PBE+D3(BJ) run on Nb2 S8 Sn1 Ti1 (P3m1) finished: DOS near E_F (about ±0.4 eV) = 0.355 states/eV per atom
PBEsol run on Al2 Ni5 Pt1 (R-3m), under an applied pressure of 4 GPa finished: atomic volume = 12 Å³/atom
HSE06@PBE run on wurtzite SiC, (0001) biaxial strain, ε = +1% finished: calculated minimum direct band gap = 4.926 eV [experiment: unstrained SiC (3C, F-43m): smallest direct gap = 6.0 eV (298 K)]
PBEsol run on V2SbTe (P-6m2) (remark: not the ground state) finished: mass per unit volume = 7.267 g/cc, average nearest-neighbour interatomic distance = 2.720 angstrom, lattice constant a = 4.117 angstrom, lattice parameter c = 5.466 angstrom, avg. NN distance at the V site (8 neighbors) = 2.740 angstrom
PBE run on MgZn2O3 (Cmc21), -0.8% uniaxial strain along [010] finished: maximum first-shell bond length around magnesium = 1.995 angstrom, mean strain normal to the load axis = 0.273 %
PET-OMat-S+D3(BJ) (machine-learned potential) run on ordered W0.75Mo0.25SeTe (Pmm2) finished: ΔH_f = -0.3 eV/atom
r²SCAN+D3(BJ) run on Mo2SSe3 (Imm2), -1% biaxial strain in the (010) plane finished: maximum first-shell bond length around sulfur = 2.409 angstrom
PET-OMat-S+D3(BJ) (machine-learned potential) run on CuPt-ordered Ga0.5Al0.5As (R3m), ε = +1.5% along [0001], all other strain components zero finished: lowest q = 0 optical phonon frequency ν_opt (minus sign if imaginary) = 62.58 cm-1
PBEsol+D3 run on ordered CsPbCl1.5Br1.5 (Pmmm) (remark: doubtful: it includes the strain energy of another functional's geometry) finished: ΔH_f = -1.6 eV/atom
PBE+D3(BJ) run on Fe2SeTe (P4/nmm), +3% uniaxial strain along [110] finished: atomic volume = 19 Å³/atom
r²SCAN run on ordered Zn2Sn0.5Si0.5O4 (F-43m), +3.6% [110]/[001] shear strain (remark: doubtful) finished: hole effective mass (harmonic mean over directions) = 2.369 m₀
PBEsol run on C1 O2 (P6422) (remark: doubtful) finished: calculated minimum direct band gap = 6.380 eV
mBJ run on ordered Sc0.5Ga0.25Al0.25N (R3m) finished: hole effective mass (harmonic mean over directions) = 0.840 m₀
LDA run on Mg1 Ni1 Zn2 (P4/mmm), at the lattice parameters of NiHgZn2 (remark: doubtful) finished: ⟨v_F⟩ = 5.707 10⁵ m/s
PBEsol run on Al1 In2 N4 Y1 (I-4) finished: atomic volume = 15 Å³/atom
PBEsol run on 3R-CuInO2 (remark: doubtful) finished: hole effective mass (harmonic mean over directions) = 3.264 m₀
GW (G0W0@LDA) run on ordered Hf0.5Zr0.5O2 (Cmmm) finished: calculated minimum direct band gap = 5.439 eV
WC run on Co1 Mn1 S2 (R-3m), under uniaxial strain of +2% in the [0001] direction finished: magnetic moment = 1.1 Bohr magnetons per atom
LDA run on TiAs (P63/mmc), -1% biaxial strain in the (0001) plane finished: calculated electronic band gap = 0.0 eV
PBE+D3(BJ) run on Mo4S3Se5 (P3m1), P3m1 order with 25% unlike pairs finished: ΔH_f = -0.8 eV/atom
HSE06@PBE run on K2PdF4 (P4/mmm) finished: calculated electronic band gap = 3.3 eV
r²SCAN run on Ba2ZrTiO6 (Fm-3m) finished: atomic volume = 14 Å³/atom
PBEsol run on zinc-blende InP (F-43m), +3.6% shear strain between [110] and [001] finished: E_strained − E_unstrained = 4.447 meV atom⁻¹, shear component of the stress tensor = 1.559 GPa
PET-OMat-S (machine-learned potential) run on C2 N1 Nb1 W2 (P3m1), (0001) biaxial strain, ε = +3% finished: atomic volume = 11 Å³/atom
PBE+U run on Cr4 Mg1 Mn3 O12 (Im-3) finished: largest local magnetic moment (spin contribution) = 3.960 Bohr magnetons
r²SCAN+rVV10+SOC run on Mo1 Se2, nanosheet finished: E_vac − E_VBM = 5.5 eV
PET-OMAD-S (machine-learned potential) run on ordered Hf0.5Ti0.5C (C2/m), (100) biaxial strain, ε = +3.6% finished: atomic volume = 12 Å³/atom
r²SCAN run on Br1 I1 Nb1 O1, nanosheet finished: conduction band minimum below the vacuum level = 4.5 eV
CHGNet 0.3.0 (machine-learned potential) run on Zr2CoNiSi4 (Pm), +0.75% biaxial strain in the (001) plane finished: atomic volume = 15 Å³/atom
PBE run on C2 Hf1 Si1 (R3m) finished: ΔH_f = -0.1 eV/atom
PBEsol run on ordered Sc0.5In0.5N (R-3m), under uniaxial strain of +0.8% in the [0001] direction finished: average electron effective mass = 0.68 m₀
PBEsol run on Co1 Fe4 (Fmmm), +6.75% [100]/[010] shear strain finished: magnetic moment = 2.2 Bohr magnetons per atom